Calculated properties

Calculations on chalcopyrite copper aluminum sulfide(1 1 0) surface (slab thickness = 9.4 Å) with DFT-HSE06 yield a calculated bandgap of 2.6 eV. Experiment gives bulk CuAlS2 (chalcopyrite, I-42d) a band gap of 3.5 eV (298 K).
Calculations on the (100) surface of Fe2Ni in C2/m (12.3 Å film) with DFT-PBEsol yield an average nearest-neighbor distance of 2.434 angstrom, a distance between the top and bottom atomic planes of the slab of 10.31 angstrom and a closest atom–atom distance of 2.408 angstrom.
Calculations on WHfLi₂O₆ in R3, No. 146 with DFT-PBE yield a direction-averaged hole mass mh (harmonic mean) of 2.352 m_0.
Calculations on SnZnMgO₄ in Imma, No. 74 with AM05 yield a conduction-band effective mass of 0.21 m_0.
With MACE-MPA-0 (machine-learned potential), we obtain for Be₂MgB₂O₆ in Pnnm, No. 58 a mean atomic volume of 8 Å^3/atom.
With PET-OMAD-S (machine-learned potential), we obtain for GeBiTe2 in R-3m a lowest zone-center optical phonon frequency (negative if imaginary) of 65.17 1/cm.
Calculations on a neutral Ga-on-Sb antisite defect (site 3 of 6) in Al₅GaSb₆ in Pm, No. 6 (24-atom supercell) with DFT-PBEsol yield an average outward displacement of the defect's nearest neighbors of -0.114 angstrom and a maximum host-atom displacement of 0.128 angstrom.
With PBE+D2, we obtain for a sheet of Ge3H a calculated bandgap of 0.5 eV.